First-principles data

Within r²SCAN, CaNPt (P4$_{2}$/mmc, No. 131) is found to have a magnetic moment of 0.00 μ_B/atom.